First-principles data

Formula & Symmetry & System & Functional & Remark & Result \\
\hline
calcium manganese nitride (Ca3MnN4) & Pmn21 & Na dopant on a Ca site (Na_Ca) (site 1 of 2), substituted fraction x = 1/12 & HISS & - & total spin magnetic moment of the cell 3 μ_B; maximum local spin moment 1.124 μ_B \\
Ti-Pt-In-Bi compound Ti2Pt2InBi & Fdd2 & Au dopant on a Pt site (Au_Pt), substituted fraction x = 1/8 & vdW-DF-cx & doubtful & total spin magnetic moment of the cell 0.418 μ_B; maximum local spin moment 0.169 μ_B \\
α-PbO2-type SnO2 & Pbcn & Ca substituting for Sn, 1 in 8 & optPBE-vdW & - & total spin magnetic moment of the cell 2 μ_B; maximum local spin moment 0.374 μ_B \\
BaPbSn2O6 & Pmm2 & K substituting for Ba, 1 in 4 & r2SCAN & doubtful & total spin magnetic moment of the cell 0.018 μ_B; maximum local spin moment 0.031 μ_B \\
Mn-Fe-Ga compound Mn2Fe3Ga3 & Pmmm & neutral interstitial C (C_i), 32 atoms per supercell & r²SCAN+rVV10 & doubtful & total spin magnetic moment of the cell 51.44 μ_B \\
NaLa2IrO6 & P21/c & neutral O vacancy (site 3 of 3), 40-atom cell & r²SCAN+D3(BJ) & - & total spin magnetic moment of the cell 6 μ_B; maximum local spin moment 0.882 μ_B \\
InGaAl2P4 & P2221 & Si substituting for P (next to 4 Al), 1 in 16 & DD-r²SCANH & doubtful & total spin magnetic moment of the cell 1 μ_B \\
indium chromium gallium fluoride (InCrGaF6) & C2 & neutral F interstitial (F_i), 27 atoms per supercell & r2SCAN & - & total spin magnetic moment of the cell 11 μ_B; maximum local spin moment 3.275 μ_B \\